| Crystal | Symmetry | System | Functional | Remark | Result | measured |
|---|---|---|---|---|---|---|
| triclinic MgGe28MoTe6Se24 | P1 | - | r2SCAN meta-GGA | - | formation enthalpy -0.2 eV per atom | - |
| monoclinic Sr4AgO6 | C2/c | - | HSE06 hybrid DFT | - | theoretical lowest direct bandgap 1.74 eV | - |
| rhombohedral Y3MgNi2Bi4 | R3m | (01-18)-oriented surface, no spin | r2SCAN+rVV10 | - | surface energy per unit area 1.0 J/m² | - |
| SbO2(OH)·H2O | Pc | - | HSE06 hybrid DFT | - | theoretical VBM–CBM gap 4.2 eV | - |
| monoclinic La2TiVO6 | P2_1/c | (001)-oriented surface | r2SCAN meta-GGA | - | surface energy per unit area 1.3 J/m² | - |
| monoclinic LiCa7Mg16F48 | C2 | (100)-oriented surface | r2SCAN meta-GGA | perhaps lowered by a distortion | surface energy per unit area 0.8 J/m² | - |
| monoclinic Pd36B7 | C2 | - | r2SCAN meta-GGA | - | mean atomic volume 14 Å^3/atom | - |
| monoclinic Cu3AsSeS3 | Cm | - | r2SCAN meta-GGA | - | D_calc 4.84 g cm⁻³; E_compound − E_competing phases 33 meV atom⁻¹; E_coh 3.50 eV per atom | - |
| hexagonal ordered Ge0.125Si0.875 | P6_3mc | - | HSE06 hybrid DFT | - | theoretical lowest direct bandgap 0.79 eV; theoretical band gap in the presence of spin-orbit coupling 0.76 eV | - |
| Ta5Au4C3 | R-3m | - | r2SCAN meta-GGA | - | net magnetization 0.0 μB/atom | - |
| rhombohedral GeSe | R3m | - | vdW-DF-cx | - | D_calc 5.64 g cm⁻³; E_compound − E_competing phases -98 meV atom⁻¹ | GeSe (orthorhombic, Pnma): density 5.6 g/cm³ (298 K) |
| orthorhombic ordered Ti3In0.5Ga0.5 | Cmmm | (110)-oriented surface | r2SCAN meta-GGA | - | surface energy per unit area 1.8 J/m² | - |
| tetragonal TlGaTi4O10 | I4/m | - | the study of doping limits (r2SCAN, against HSE06's band edges) | - | p-type doping limit above the VBM 1.92 eV; n-type pinning energy below the CBM 0.81 eV; lower of the n-type and p-type doping limits 0.81 eV | - |
| triclinic Ca7BeNb8F48 | P1 | - | HSE06 hybrid DFT | the magnetic order is undecided | net magnetization 0.1 μB/atom | - |
| orthorhombic MnVW4Se12 | Amm2 | (100)-oriented surface | r2SCAN+rVV10 | - | surface energy per unit area 0.2 J/m² | - |
| monoclinic Ba5Ru2O9(O2) | C2/c | - | r2SCAN+rVV10 | - | incompressibility 97 GPa | - |
| tetragonal Ni13Pt11 | I4/mmm | (101)-oriented surface | r2SCAN meta-GGA | - | surface energy per unit area 2.1 J/m² | - |
| Ca2CdO3 | C2/c | - | HSE06 hybrid DFT | - | theoretical lowest direct bandgap 3.67 eV; theoretical band gap in the presence of spin-orbit coupling 3.50 eV | - |
| CrB-type ZrAl | Cmcm | - | r2SCAN meta-GGA | - | mean atomic volume 20 Å^3/atom | - |
| Mg2Zn | P-3 | (0001) surface | r2SCAN meta-GGA | - | surface energy per unit area 0.6 J/m² | - |
| monoclinic SrBeI4 | P2_1/c | - | r2SCAN+rVV10 | - | incompressibility 17 GPa | - |
| orthorhombic Pt3CuAl | Cmcm | (001)-oriented surface | r2SCAN meta-GGA | - | surface energy per unit area 2.0 J/m² | - |
| tetragonal Y5Ir4Ge10 | P4/mbm | - | r2SCAN meta-GGA | - | D_calc 8.86 g cm⁻³; E_compound − E_competing phases 4 meV atom⁻¹; E_coh 5.47 eV per atom; density of states at the Fermi level 0.35 per eV per atom | - |
| orthorhombic YPtNbO6 | Pna2_1 | - | r2SCAN meta-GGA | - | theoretical VBM–CBM gap 1.6 eV | - |
| LiMg2Al2PTe4 | P21 | - | HSEsol | - | theoretical VBM–CBM gap 3.1 eV | - |
| Zr2O3Te | P21/c | - | HSE06 hybrid DFT | - | theoretical lowest direct bandgap 1.65 eV | - |
| tetragonal CuInSi2P4 | I-42m | H interstitial defect (H_i) | the study of a defect (r2SCAN, against HSE06's band edges) | - | ΔEf of the defect at midgap under optimal growth conditions for its formation 1.76 eV | - |
| monoclinic KBiO2 | C2/c | (010)-oriented surface, against: water | r2SCAN meta-GGA | - | semilocal IP 3.94 eV; χ (semilocal DFT) 1.79 eV | - |
| monoclinic MoTeO6 | Pc | - | r2SCAN meta-GGA | - | shear modulus G 87 GPa; Young modulus 194 GPa | - |
| tetragonal BaSr2La3Te6 | P-4m2 | - | r2SCAN+rVV10 | - | mean atomic volume 36 Å^3/atom | - |
| rhombohedral Sr3Pt2 | R-3 | (10-11)-oriented surface | r2SCAN+rVV10 | - | E_vac − EF 2.8 eV | - |
| tetragonal Y10Rh3Pd27 | I4 | - | r2SCAN meta-GGA | the magnetic order is undecided | largest local moment 0.68 μ_B; saturation magnetisation μ_0M_s 0.04 T; unsigned degree of spin polarisation at EF 2 %; ferromagnetic stabilization energy relative to the lowest competing magnetic order 0.0 meV per magnetic atom | - |